## MgGa6GeAs8 (F-43m), (100) surface
r2SCAN results
surface energy per unit area: 0.8 J m-2

## CuBeTiPN4(112) surface (#82)
r2SCAN results
surface energy per unit area: 2.0 J m-2

## CaMnO3(120) surface (#62)
r2SCAN+U results
surface energy per unit area: 1.6 J m-2

## BaAuP(11-23) surface (#194)
r2SCAN+rVV10 results
surface energy per unit area: 0.8 J m-2

## NiRuSbO6 (Cmmm), (011) surface
r2SCAN+U results
surface energy per unit area: 1.3 J m-2

## Heusler Pd2TiSn (Fm-3m), (331) surface
r2SCAN results
surface energy per unit area: 1.4 J m-2

## NaAlTe2(110) surface (#26)
r2SCAN results
surface energy per unit area: 0.2 J m-2

## Rb2NiAs2(110) surface (#63), NM calculation
r2SCAN results
surface energy per unit area: 0.3 J m-2

## Cd3NiCr8S16(130) surface (#9)
r2SCAN results
remark: may be polar
surface energy per unit area: 0.9 J m-2

## La2Tc3O9(01-12) surface (#165)
r2SCAN results
surface energy per unit area: 1.3 J m-2

## BaKr2F6(110) surface (#12)
r2SCAN results
surface energy per unit area: 0.2 J m-2

## ZrNb2Fe4Co(11-20) surface (#160)
r2SCAN results
surface energy per unit area: 2.5 J m-2

## Co6AlSi(101) surface (#123)
r2SCAN results
surface energy per unit area: 2.5 J m-2

## Mg2SbI(110) surface (#122)
r2SCAN+rVV10 results
surface energy per unit area: 0.4 J m-2

## Mg2(BO3)(OH) (#62), (130) slab
r2SCAN+rVV10 results
surface energy per unit area: 0.9 J m-2

## ZrRh2Pt(111) surface (#123)
r2SCAN results
surface energy per unit area: 2.3 J m-2